First-principles data

## TaNiGa in #216, Ta_Ga⁰, 24-atom simulation cell
r2SCAN results
total spin moment per cell: 2 Bohr magnetons
max. atomic spin moment ms: 0.556 Bohr magnetons